LDA predicts that substitutional Ga on the Pb site in rhombohedral CsPbBr3 (caesium lead bromide) in No. 167 (1-in-6 replacement) has a substitution energy of 0.7 eV.
vdW-DF-C09 predicts that a (010)-oriented surface of monoclinic Sr2HfPbO6 in No. 14 (slab thickness = 11.8 Å) (remark: doubtful: it includes the strain energy of another functional's geometry) has a surface energy of 1.4 J/m².
HSE06+D3 gives a sheet of HfSnPtSe6 in Cm (2 layers) a theoretical band gap of 1.6 eV.
HSE06 gives a (010)-oriented surface of monoclinic InAlTe3 in No. 14 (slab thickness = 16.2 Å) (remark: doubtful: the cells may differ in a second way, such as a distortion that only some of them made, so their differences needn't come from the stated change) an electron affinity of 4.4 eV.
HSEsol gives a (010)-oriented surface of orthorhombic LiMgInO3 in No. 44 (slab thickness = 10.7 Å) an electron affinity of 2.6 eV.
r²SCAN gives a 2D sheet of ReSeTe an electron affinity of 3.8 eV.
r2SCAN+SOC gives the (100) surface of CaIrPtSi2 in P4/nmm (8.2 Å film) a work function of 4.2 eV.
SevenNet-0 (machine-learned potential) predicts that trigonal Zr6CO2 in No. 162 has a lowest optical phonon at the zone centre (negative if imaginary) of 42.40 cm⁻¹.